We ran DFT-r2SCAN on orthorhombic TcTlCsFCl5 (Imm2, No. 44) (remark: doubtful: the cell and its end members may not have kept one structure) and found that its E_mix (ref. Cs2TcFCl5 and Tl2TcFCl5, both I4mm) is 9.261 meV per atom.